Computed values

- Ta<sub>2</sub>AlScO<sub>8</sub> (space group Cmmm, #65): MS1 E<sub>f</sub> -3.11 eV per atom
- Zr<sub>4</sub>CN<sub>3</sub> (space group P-3m1, #164): PET-OMat-S (machine-learned potential) E<sub>f</sub> -1.52 eV per atom
- Ti<sub>2</sub>LiIO<sub>6</sub> (space group R3, #146): HSE06 E<sub>f</sub> -2.02 eV per atom
- GaIn<sub>3</sub>Ge<sub>4</sub>O<sub>14</sub> (space group R-3m, #166): HSE06 E<sub>f</sub> -1.65 eV per atom
- SnNiO<sub>3</sub> (space group R3c, #161): LDA (remark: not the ground state; doubtful: it includes the strain energy of another functional's geometry) E<sub>f</sub> -1.54 eV per atom
- Hf4SbC2As (space group P-6m2): r²SCAN E<sub>f</sub> -1.00 eV per atom
- YLiSe<sub>2</sub> (space group I4<sub>1</sub>/amd, #141): r²SCAN E<sub>f</sub> -1.96 eV per atom
- Al<sub>4</sub>InP<sub>5</sub> (space group R3m, #160): r²SCAN E<sub>f</sub> -0.65 eV per atom
- LaCu4Ag2 (space group I4/mmm): SCAN (remark: doubtful: it includes the strain energy of another functional's geometry) E<sub>f</sub> -0.08 eV per atom
- NaGaGeO4 (space group I-4): SevenNet-l3i5 (machine-learned potential) E<sub>f</sub> -1.81 eV per atom
- In2TiF6 (space group C2/m): PBEsol E<sub>f</sub> -2.65 eV per atom
- GaInPSb (space group Pm, #6): PET-OMat-S (machine-learned potential) E<sub>f</sub> -0.16 eV per atom
- PtSr<sub>2</sub>Ge (space group Amm2, #38): rev-vdW-DF2 E<sub>f</sub> -0.71 eV per atom
- FeIr2Mg3 (space group P4/mmm): PBEsol (remark: not the ground state) E<sub>f</sub> -0.01 eV per atom
- Li2CdSn (space group F-43m): PBEsol E<sub>f</sub> -0.36 eV per atom
- LaCdGa2Al (space group I-4m2): PBEsol E<sub>f</sub> -0.48 eV per atom
- AgCuAl3 (space group I4mm): MACE-MPA-0 (machine-learned potential) E<sub>f</sub> -0.07 eV per atom
- TiWSi<sub>2</sub> (space group Imm2, #44): SevenNet-l3i5 (machine-learned potential) E<sub>f</sub> -0.42 eV per atom
- Mg<sub>2</sub>SrK<sub>2</sub>S<sub>4</sub> (space group C2/m, #12): r²SCAN E<sub>f</sub> -1.75 eV per atom
- CrZrWN3 (space group P3m1): PET-OMat-S (machine-learned potential) E<sub>f</sub> -0.72 eV per atom
- AlGaInPTe<sub>3</sub> (space group Cm, #8): r²SCAN E<sub>f</sub> -0.45 eV per atom
- Ga<sub>3</sub>InAs<sub>4</sub> (space group Pmm2, #25): WC (remark: doubtful: it includes the strain energy of another functional's geometry) E<sub>f</sub> -0.27 eV per atom
- Ca<sub>3</sub>SiO<sub>5</sub> (space group P-43m, #215): r2SCAN+rVV10 E<sub>f</sub> -3.25 eV per atom [measured: Ca3SiO5 (hatrurite, R3m): formation enthalpy -700.6 kcal/mol]
- NaHSe (space group P2<sub>1</sub>/m, #11): PET-OMAD-S (machine-learned potential) E<sub>f</sub> -0.59 eV per atom [measured: NaHSe (phase not stated): formation enthalpy -27.8 kcal/mol (298 K)]